Computed values

When Mo3C2 (space group R-3c) is calculated with GGA-PBEsol, the total magnetic moment per atom is 0.00 μ_B/atom.
We ran r²SCAN on FePrGe3 (space group I4mm) (remark: 4f moments left out) and found that its total magnetic moment per atom is 0.21 μ_B/atom.